Simulation summary

Q: What does DFT (r2SCAN) give for LiMg3InAl (P4mm)?
A: The magnetic moment is 0.00 μB per atom.

Q: What does DFT (r2SCAN) give for Ca4TiGe3N8 (P-4)?
A: The magnetic moment is 0.00 μB per atom.

Q: What does r²SCAN+rVV10 give for LiTaO3 (R-3c)?
A: The magnetic moment is 0.00 μB per atom.

Task: estimate the DFT (r2SCAN) result for LiPdCuSb (F-43m, #216).
Answer: magnetic moment 0.00 μB per atom

Q: What does DFT (r2SCAN) give for NaLuHg2O4 (P2/c, #13)?
A: The magnetic moment is 0.00 μB per atom.

Q: What does DFT (r2SCAN) give for ScAg4 (I4/m, #87)?
A: The magnetic moment is 0.00 μB per atom.

Q: What does r²SCAN+rVV10 give for CsAlAs2O7 (P21/c, #14)?
A: The magnetic moment is 0.00 μB per atom.

Q: What does DFT (r2SCAN) give for Ca2WO5 (Pna21, #33)?
A: The magnetic moment is 0.00 μB per atom.